Mg2RuH6 [Fm-3m], at 6 GPa | MS2 | electron effective mass m* 0.75 mₑ
Hf2TaMoS8 [P3m1] | rVV10 | heat of formation -1.26 eV/atom